Computed values

SevenNet-l3i5 (machine-learned potential) run on Ag2WO4 (space group Fd-3m) finished: elastic tensor component C11 = 63.38 GPa, elastic tensor component C12 = 63.74 GPa, elastic tensor component C44 = 6.86 GPa
DFT (LDA) run on Na2O (space group Pn-3m) finished: elastic tensor component C11 = 30.09 GPa, elastic tensor component C12 = 37.09 GPa, elastic tensor component C44 = 13.06 GPa
PET-OMat-S (machine-learned potential) run on LiNiAsO4 (space group #82) finished: elastic tensor component C11 = 56.60 GPa, elastic tensor component C12 = 73.14 GPa, elastic tensor component C13 = 43.49 GPa, elastic tensor component C33 = 58.86 GPa, elastic tensor component C44 = 31.78 GPa
EAM (force field) run on PtTi (space group #221), on the lattice of NiTi finished: elastic tensor component C11 = 242.9 GPa, elastic tensor component C12 = 292.9 GPa, elastic tensor component C44 = 104.4 GPa
MACE-MPA-0+D3(BJ) (machine-learned potential) run on Pb2HfTiO6 (space group #99) finished: elastic tensor component C11 = 252.7 GPa, elastic tensor component C12 = 83.65 GPa, elastic tensor component C13 = 86.06 GPa, elastic tensor component C33 = 144.4 GPa, elastic tensor component C44 = -51.34 GPa
PET-MAD-S 1.6 (machine-learned potential) run on Ir2Pd2AlAs (space group P4mm) finished: elastic tensor component C11 = 231.0 GPa, elastic tensor component C12 = 114.9 GPa, elastic tensor component C13 = 134.7 GPa, elastic tensor component C33 = 307.9 GPa, elastic tensor component C44 = -5.66 GPa
PET-OMat-S (machine-learned potential) run on Sr4HgSnS6 (space group #164) finished: elastic tensor component C11 = -33.62 GPa, elastic tensor component C12 = 149.6 GPa, elastic tensor component C13 = 34.49 GPa, elastic tensor component C33 = 78.56 GPa, elastic tensor component C44 = -116.0 GPa
MACE-MPA-0 (machine-learned potential) run on Ba2Zr2Se3Te3 (space group #187) finished: elastic tensor component C11 = 56.86 GPa, elastic tensor component C12 = 28.88 GPa, elastic tensor component C13 = 17.01 GPa, elastic tensor component C33 = 57.51 GPa, elastic tensor component C44 = -9.78 GPa